bare WC(0001) with W termination, tetrakis(dimethylamido)hafnium adsorbed on a full inhibitor layer of (dimethylamino)trimethylsilane (bound by SiMe3(NMe2) → SiC4H12N* + CH3*; 1.1 per nm²), 0.88 nm² periodic slab model; r2SCAN+rVV10; nearest-neighbor distance from the molecule's H to surface W: 2.49 angstrom; Hf height of the precursor above the pristine layer's top heavy atom: 2.6 angstrom; q_Bader of the adsorbed molecule: -0.04 e
bare W2N(001) isostructural with tetragonal β-Mo2N, bis(ethylcyclopentadienyl)ruthenium adsorbed on a full inhibitor layer of (dimethylamino)trimethylsilane (bound by SiMe3(NMe2) → SiC5H14N* + ½ H2; 2.0 per nm²), 1.46 nm² periodic slab model; r2SCAN+rVV10 (remark: its electronic state is in doubt; the slab has a lower form); nearest-neighbor distance from the molecule's H to surface W: 2.82 angstrom; Ru height of the precursor above the pristine layer's top heavy atom: 1.5 angstrom; q_Bader of the adsorbed molecule: -0.05 e